InGaZnO4 with an amorphous structure, In atom (neighbours O at 2.10, 2.14, 2.19, 2.21 and 2.25 Å; nearest metal In at 3.23 Å; 4.96 Å from the defect) at an O vacancy (charge +1; the missing O was bonded to 1 In, 1 Ga and 2 Zn; nearest metals Ga at 1.9 Å, Zn at 2.2 Å, Zn at 2.3 Å, In at 2.5 Å and Zn at 3.3 Å); r2SCAN (remark: a learned potential made the glass; it may ionize in a larger cell; this form is never the stable one in HSE06); s-orbital spin population in the atom's PAW sphere 0.008 electrons; on-site p spin magnetisation within the PAW radius 0.003 electrons; d-projected spin population within the atomic PAW sphere 0.000 electrons